DFT results

Compound  Symmetry  Case  Theory  Remark  Result
a-InGaZnO4 with surface OH (rearranged structure) after OH → Cl exchange at 6.9 sites/nm²  -  1.16 nm² surface cell  r²SCAN+rVV10  a rebuilt layer, which a real surface needn't reach; one patch of a glass that a learned potential made  shift of the vacuum level from the unmodified surface, relative to the potential deep in the slab 1.61 eV
clean W(110)  -  ordered monolayer of the carboxylic acid C12H24O3 (R-COOH → RCOO* + ½ H2, R = 11-hydroxyundecyl)  BEEF-vdW on rev-vdW-DF2 geometries  not checked against measurements; a small difference, which magnifies errors; at one density or more, a carboxylate has bent over, and binds through its carbon too  grafting energy per additional molecule between grafting densities of 3.54 and 4.04 nm⁻² (negative = favourable) -3.0 eV
OH/NH-terminated β-Si3N4(0001) (6.0/6.0 per nm²) after swapping 6.0 OH per nm² for Cl  -  reaction OH(surface) + HCl(g) → Cl(surface) + H2O(g), 1.50 nm² surface cell  RPBE//r²SCAN+rVV10  not checked against measurements; the starting surface has a lower form  mean reaction energy between zero coverage and this coverage 0.25 eV; mean energy change of the reaction on going from 4.0 nm⁻² to this coverage 0.26 eV
3C-SiC (F-43m) with Al on 3.12% of the C sites (1.5×10²¹ cm⁻³)  -  periodic array of neutral dopants, at the undoped r2SCAN lattice, no spin-orbit coupling  LAK on r²SCAN geometries  not checked against measurements; the valence band edge is ill-defined  doping-induced energy shift of the lowest VBM sublevel, majority spin -0.295 eV; spectral weight w of the lowest-lying sublevel of the majority-spin valence-band edge 74 %; doping-induced shift of the second-lowest level of the split valence band edge (majority spin) 1.228 eV; majority-spin spectral weight carried by the second-lowest level arising from the splitting of the valence band maximum (VBM) 22 %
amorphous mixed oxide of indium, gallium and zinc in the atomic proportions 2:1:1  -  O atom (bonded to 2 In and 1 Zn; to 2 In and 2 Zn without the defect; 3.34 Å from the defect) at an O vacancy holding two H (charge 0; as two H on metals; the missing O was bonded to 4 In; nearest metals In at 1.9 Å, In at 2.4 Å, In at 2.6 Å, In at 3.5 Å and In at 3.6 Å)  r2SCAN  such values missed their lab check; a learned potential made the glass; includes a lasting rearrangement of the glass  nuclear quadrupole coupling constant C_Q of ¹⁷O 4.55 MHz; EFG asymmetry parameter η 0.69
the reaction Ti(N(CH3)2)(Cp)* → Ti(N(CH3)2)* + (Cp)* on N/Ti-terminated TiN(100)  -  -  harmonic transition-state theory on RPBE//rev-vdW-DF2  -  lg(k_fwd/s⁻¹) at 200 °C -15.3; lg(k_fwd/s⁻¹) at 300 °C -10.2; lg(k_fwd/s⁻¹) at 400 °C -6.7; log₁₀(k_−1/s⁻¹), reverse step, per site with θ = 1 for each reacting adsorbate, T = 300 °C 7.5
breakdown of IrH(PF3)2 already adsorbed on iridium (111) into IrH(PF3)* and PF3*  -  -  harmonic transition-state theory on r²SCAN+rVV10//rev-vdW-DF2  the same calculation in rev-vdW-DF2 missed its lab check on barriers; the saddle has no imaginary mode on a rigid slab  lg(k_fwd/s⁻¹) at 200 °C 8.8; lg(k_fwd/s⁻¹) at 300 °C 9.4; lg(k_fwd/s⁻¹) at 400 °C 9.8; log₁₀(k_−1/s⁻¹), reverse step, per site with θ = 1 for each reacting adsorbate, T = 300 °C 8.0
Ti site occupied by Al in a stack of amorphous HfO2 between two TiN(111) contacts with an extra 5.2 O per nm²  -  in the interfacial atomic layer of the electrode at interface 1, 3 N and 3 O nearest neighbours, areal density 8.6×10¹³ cm⁻²  HSE06  one site in one model; run without spin  QTAIM atomic charge of Al 2.56 e
c-Si  -  substitutional Zn dopant adjacent to a substitutional As dopant, charge +1, spin 1, about C3v symmetry, nucleus: Si with 4 Si at 2.35 to 2.36 Å, 7.7 Å from the atom with the most spin, mean of 6 alike  PBEsol on HSE06 geometries  the ground state is unsure; probably depends on the cell's size; the isotropic part lacks core polarization  A_iso(²⁹Si) -1.34 MHz; ²⁹Si dipolar hyperfine coupling T (A∥ = a_iso + 2T) -1.03 MHz
bare Mo(110)  -  reaction MoOF4 → MoOF3* + F* at a full inhibitor layer of bis(dimethylamino)dimethylsilane (bound by SiMe2(NMe2)2 → SiC6H17N2* + ½ H2; 2.0 per nm²), less one molecule per cell,, 1.54 nm² cell  r²SCAN+rVV10  -  partial charge of the reacting F atom at the transition state from Bader analysis -0.75 e
bare WC(0001), ending in W  -  etch step NF3(g) → F (on 3 W) + NF2 (on 1 W) (NF3 breaking its N-F bond), 0.88 nm² surface cell  rev-vdW-DF2//r²SCAN+rVV10  not checked against measurements  adsorption energy E_ads prior to reaction, with negative values for exothermic adsorption -0.48 eV; reaction energy referenced to the separated reactants -3.93 eV
the gas-phase reaction GeCl4 + HF → GeFCl3 + HCl  -  -  CCSD(T)//PBE0-D3(BJ)  not checked against measurements; the barrier from the reactants' complex may be much higher  apparent enthalpy barrier of the single step at 298 K, relative to infinitely separated reactants 127.7 kJ mol⁻¹
gaseous Co(CO)(NO)(SMe2)  -  name: carbonyl(dimethyl sulfide)(nitrosyl)cobalt  binary-encounter-Bethe (BEB) theory on Hartree-Fock orbitals with an ωB97M-V threshold  not checked against measurements; its ionization threshold is unsure; Hartree-Fock's electronic state may differ from DFT's; spin-contaminated  Maxwellian electron-impact ionization rate coefficient at T_e = 2 eV 5.4e-16 m³/s; Maxwellian electron-impact ionization rate coefficient at T_e = 3 eV 3.1e-15 m³/s; Maxwellian electron-impact ionization rate coefficient at T_e = 5 eV 1.8e-14 m³/s; Maxwellian electron-impact ionization rate coefficient at T_e = 10 eV 9.5e-14 m³/s
single gas-phase pair of neutral Rh and Sb atoms  -  lowest state identified, spin-unrestricted SCF  scalar-relativistic r²SCAN  -  ⟨S²⟩ at 0.35 Å 6.02; ⟨S²⟩ at 0.4 Å 6.02; ⟨S²⟩ at 0.45 Å 2.01; ⟨S²⟩ at 0.5 Å 3.01; ⟨S²⟩ at 0.6 Å 1.02; ⟨S²⟩ at 0.7 Å 2.01
dried amorphous SiO2, with strained, exposed Si and 1.4 free OH per nm²  -  reaction HfCl4 → HfCl3* + Cl* at a full inhibitor layer of butanethiol (bound by BuSH → C4H9S* + H*; 0.7 per nm²), 1.45 nm² cell, gas at 10 Pa  transition-state theory on rev-vdW-DF2//r²SCAN+rVV10  not checked against measurements; from a constrained structure, not a true saddle; one patch of a glass that a learned potential made; the product can fall back, so it assumes a further step that takes 1 s; the slab has a lower form; with estimated vibrations  log10 of the net turnover frequency in s⁻¹ at 150 °C, neglecting competing reactions -2.8; log10 of the net turnover frequency in s⁻¹ at 250 °C, neglecting competing reactions -4.7; log10 of the net turnover frequency in s⁻¹ at 350 °C, neglecting competing reactions -5.9
wurtzite GaN  -  Pt at the Ga position, spin-polarized, total moment 1 μB at charge state +2 and 2 μB at charge state +1  r²SCAN + one-dimensional multiphonon theory with HSE06 coupling  such values missed their lab check badly, and real capture can be far faster  hole capture cross-section σ_p at 300 K via direct multiphonon emission, defect charge q = +1 before capture 8.3e-18 cm²
the aqueous cleavage of the Si-N bond of Si(NH2)3-N(SiH3)2 (a cluster model of silicon nitride) by H2PO4⁻  -  3 further explicit waters, etchant at 1 mol/L, associative path  ωB97M-V/SMD//B3LYP-D4  this method missed its lab check  Gibbs energy change ΔG for forming the prereaction complex from the separated reactants at 25 °C 13.0 kJ mol⁻¹; Gibbs energy of activation Δ‡G for TS1 measured from the isolated reactants (formation of the Si-O bond, 25 °C) 38.5 kJ mol⁻¹; G(first intermediate, adduct) − G(separated reactants) at 25 °C -12.8 kJ mol⁻¹; ΔG of TS2 vs. separated reactants (H transfer, 25 °C) 17.4 kJ mol⁻¹; relative Gibbs energy of the adduct INT2 (25 °C, separated reactants as zero) 12.1 kJ mol⁻¹; free energy of the third transition state (Si-N bond breaking) with respect to the isolated reactants at 25 °C 14.1 kJ mol⁻¹
BP  F-43m  perfect dislocation with an angle of 60° between Burgers vector and line direction, Burgers vector 1/2⟨110⟩, line along ⟨110⟩, glide plane (111), core structure: glide set, with a 5/7 ring and a single period, dipole array with cores 16 Å apart  dielectric-dependent r²SCAN hybrid on r²SCAN geometries  the same calculation in HSE06 missed its lab check; the cell has little or no gap, so it may not be converged; an electronic state is unsure  highest occupied level relative to the bulk VBM, over both cores (bulk band gap 2.0 eV) 0.84 eV; lowest unoccupied state above the bulk valence band maximum, over both dislocation cores, for a bulk band gap of 2.0 eV 1.04 eV
O⁺ fragment ion production via e⁻ + CrO2 → CrO + O⁺ + 2e⁻ in the gas phase  -  -  ωB97M-V//ωB97X-D3(BJ)  not checked against measurements  reaction threshold energy from thermochemistry at 0 K 18.84 eV
gas-phase dissociation SiMe3(Me-amd)⁺ → SiMe3⁺ + Me-amd  -  Me-amd: N,N'-dimethylacetamidinato  ωB97M-V//ωB97X-D3(BJ)  not checked against measurements  dissociation energy at 0 K 2.81 eV
aqueous reaction Si(OH)3-OH + HCl (Si-O bond cleavage)  -  3 additional explicit water molecules, 1 M preassociated etchant, associative pathway  LC-ωPBE-D3(BJ)/SMD//B3LYP-D4  this method missed its lab check  maximum Gibbs energy rise from the reactants or any minimum to a later transition state at 25 °C 76.2 kJ mol⁻¹; lg(k/s⁻¹) per bond from Eyring theory at 25 °C and c(preassociated etchant) = 1 mol/L -0.6
Ta5B6  Cmmm  r2SCAN structure, axes a < c < b  PBEsol + Boltzmann transport with a constant mean free path  the same calculation in r2SCAN missed its lab check  single-band carrier concentration at 295 K from the absolute value of the mean R_H 2.24 ×10²² cm⁻³; μ_H/λ at 295 K (mean free path λ in nm) 2.20 cm2/V·s
bare Mo(110) versus dried amorphous SiO2, with strained, exposed Si and 1.4 free OH per nm²  -  initial uptake of MoOCl4 with no inhibitor, P_prec = 10 Pa  transition-state theory on optB88-vdW//r²SCAN+rVV10 (no better than guessing on published processes)  r2SCAN+rVV10 missed its lab check on sticking probabilities; first steps on ideal surfaces, not a film's selectivity; one patch of a glass that a learned potential made; the slab has a lower form; this approach missed its lab check on selectivity; uptake on Mo(110) may be too high; uptake on dried SiO2 may be too high  log10 of the uptake rate on Mo(110) over that on dried SiO2 (250 °C) 0.0; log10 of the uptake rate on Mo(110) over that on dried SiO2 (400 °C) 0.0; log10 of the uptake rate on Mo(110) over that on dried SiO2 (550 °C) 0.3
lanthanum and tantalum co-doped tetragonal-phase Hf0.5Zr0.5O2 (P42/nmc), at 12.5% and 12.5% of cation sites, respectively  -  zero stress, one Hf12Zr12La4Ta4O64 special quasirandom structure (SQS)  r2SCAN  not checked against measurements; the tetragonal cell is distorted, and is tetragonal only on average  pseudocubic lattice parameter, shortest axis 5.170 Å; intermediate pseudocubic lattice parameter 5.183 Å; longest pseudocubic lattice parameter 5.235 Å
an isolated pair of neutral Ru and Cs atoms  -  lowest electronic state found  scalar-relativistic r²SCAN  -  highest occupied molecular orbital energy at a separation of 2.4 Å -2.97 eV
NH2 adsorbed on bare MgO(100)  -  coverage 0.71 per nm², intact  r²SCAN+rVV10  -  min. d(N–Mg), adsorbate N to surface Mg 2.16 Å; largest N-H bond length change upon adsorption -0.005 Å
Al3Ti  I4/mmm  interstitial F diffusion  PBEsol on rescaled r²SCAN geometries  not checked against measurements  3D migration energy barrier E_m without zero-point correction 0.60 eV; migration energy E_m for three-dimensional diffusion including r2SCAN ZPE 0.59 eV
interstitial O in amorphous In2O3  -  at a site where it rests at charge 0 as a peroxide ion, with O bonded to In at 2.23 Å, In at 2.31 Å, In at 2.49 Å, and O bonded to In at 2.16 Å, In at 2.43 Å, Fermi level at the conduction band minimum, against ½O2  HSE06 (relaxed in HSE06)  a learned potential made the glass; not checked against measurements, and a related check on crystals missed; one site in one model  formation energy at charge 0 1.11 eV; formation energy at charge -1 0.96 eV; formation energy at charge -2 0.14 eV
cubic diamond (C)  -  substitutional Y dopant  HSE06  not checked against measurements  q_min (lowest stable charge state) -1 e
clean m-HfO2(-111)  -  surface Hf atom (bonded to 6 O, and to N of the adsorbate; 0.8 Å below the adsorbate-free surface's top heavy atom; one of 2 alike) beside intact adsorbed Hf(NMe2)4, surface coverage 0.76 nm⁻²  PBEsol ΔSCF on r²SCAN+rVV10 geometries  its lab check passed, but had no case like this; its calibration, in a metal, may not carry over; less sure for a transition metal in a compound  Hf 4f7/2 binding energy (referenced to the vacuum level of the adsorbate-free surface, calibrated to one measured line) 21.01 eV
electron-attachment-induced fragmentation of vapor-phase PF2Br into PF2⁻ and neutral Br  -  -  PBE0-D3(BJ)//ωB97X-D3(BJ)  not checked against measurements  reaction threshold energy from thermochemistry at 0 K 2.34 eV
ferroelectric LiTaO3  R3c  interstitial Mo  DD-RSH-CAM  a lower state may be missing; less sure for a partly filled d or f shell; the guest may have taken a host atom's site; this method missed its lab check  transition level ε(+2/0) measured from the VBM 5.53 eV; transition level ε(+2/0) measured down from the CBM 1.09 eV